According to HSE06, a Si dangling bond (backed by two Si and one Ge, a model of the Pb1 centre) with added F near the interface of SiO₂ layer on Si₀.₇₅Ge₀.₂₅(001) strained to match silicon in-plane (1.0 Å deep in Si₀.₇₅Ge₀.₂₅, measured from interface 1) (remark: one site in one model; shallow levels aren't counted; a lower structure may be missing) has a charge state stable throughout the band gap of Si₀.₇₅Ge₀.₂₅ of 0.00 e.